Computed values

[r2SCAN+rVV10] bare W(110), MoF6 adsorbed on a full inhibitor layer of acetic acid (bound by AcOH → C2H3O2* + ½ H2; 7.4 per nm²), less one molecule per cell,, 1.48 nm² cell (remark: not checked against measurements; the adsorbed precursor is ionized, so this holds only at about one per cell): molecular adsorption energy (negative if bound) = -1.99 eV